DFT results

| crystal | symmetry | system | theory | remark | result |
|---|---|---|---|---|---|
| Ta4Mo | R-3m, no. 166 | - | DFT-PBEsol | - | resistivity–mean free path product in the basal plane 5.883 10⁻¹⁶ Ω m²; ρλ along the c-axis 7.037 10⁻¹⁶ Ω m²; νH 0.352; longitudinal acoustic velocity (polycrystalline average) 4.467 km s⁻¹; transverse sound velocity vt of the polycrystalline aggregate 2.135 km s⁻¹; Debye temperature from elastic constants 277.5 K |
| TiWC | I4_1md, no. 109 | - | DFT-r2SCAN | - | phonon-limited basal-plane resistivity at 300 K 30.88 micro-ohm cm; e-ph resistivity at 300 K (I ∥ c) 35.19 micro-ohm cm; λep 0.371; 300 K electron mean free path 6.316 nm |
| MgLaCu2 | Fm-3m, no. 225 | biaxial ε∥ = +1.2%, (111) plane | HSE12s | without LO-TO splitting | ω_max(Γ) 208 1/cm |
| ordered LiCl0.5Br0.5 | P-4m2, no. 115 | - | DFT-PBEsol | - | static dielectric constant 4.7 |
| Ta6O | C2/m, no. 12 | - | SevenNet-0 (machine-learned potential) | - | lowest zone-centre optic mode frequency (negative when imaginary) 39.43 1/cm |
| Li3PSSe3 | Cm | - | optB88-vdW | without LO-TO splitting | ω_max(Γ) 479 1/cm |
| CaCu2SiTe4 | I-42m, no. 121 | - | GW (G0W0 from HSE06) | doubtful: the k-mesh, or the interpolation on it, may be too coarse | computed band gap 1.84 eV |
| Ti3Te5Se | R3 | - | r²SCAN+D3(BJ) | - | lowest zone-centre optic mode frequency (negative when imaginary) 89.99 1/cm |
| Mo6Sn2O | P-3m1, no. 164 | - | DFT-r2SCAN | - | calculated density 9.866 g/cm³; ⟨dNN⟩ 2.322 Å; cell parameter a 5.743 Å; c lattice constant 4.885 Å; average Mo-site bond length (first coordination sphere) 2.165 Å |
| In2AlAs2Bi | Cm, no. 8 | - | DFT-PBEsol | - | arithmetic mean of the Voigt and Reuss shear moduli 23.84 GPa; Young's modulus (Voigt–Reuss–Hill average) 61.93 GPa; νH 0.299; longitudinal acoustic velocity (polycrystalline average) 3.764 km s⁻¹; transverse sound velocity vt of the polycrystalline aggregate 2.016 km s⁻¹; Debye temperature from elastic constants 218.1 K |
| W3MoS3Se5 | P3m1 | +2% biaxial strain in the (0001) plane, other dimensions held | PET-OMAD-S+D3(BJ) (machine-learned potential) | - | energy difference ΔE with respect to the unstrained lattice 12.48 meV/atom; mean biaxial stress (tension positive) 5.336 GPa |
| ordered Ba0.25Sr0.75O | Pm-3m, no. 221 | biaxial ε∥ = -1%, (001) plane | DFT-PBEsol | without LO-TO splitting | ω_max(Γ) 303 1/cm |
| AgCuAl2 | Pmmm, no. 47 | - | WC | - | average DOS within approximately ±0.2 eV of the Fermi level 0.334 states/eV per atom; average Fermi velocity 9.404 10⁵ m/s |
| IrNiSn4 | R-3m, no. 166 | - | BEEF-vdW | - | average DOS within approximately ±0.2 eV of the Fermi level 0.439 states/eV per atom |
| Ti3ZnAl2 | Cmmm, no. 65 | - | PET-OMAD-S (machine-learned potential) | - | lowest zone-centre optic mode frequency (negative when imaginary) 152.6 1/cm |
| scandium nitride | P-6m2, no. 187 | - | DFT-PBEsol | - | lowest zone-centre optic mode frequency (negative when imaginary) -224.8 1/cm |